First-principles data

Compound  System  Theory  Remark  Combined Bader charge at the saddle point of the atoms originally in the gas phase [e]  Summed Bader partial charge of the atoms supplied by the gas (after reaction, before product desorption) [e]
bare bixbyite Y$_2$O$_3$(111) slab  etch step CH2F2(g) → CH2F (on 1 O and 1 Y) + F (on 3 Y) (CH2F2 breaking its C-F bond), supercell cross-section 1.94 nm²  r2SCAN+rVV10  charges from the smooth valence density  -0.20  -0.32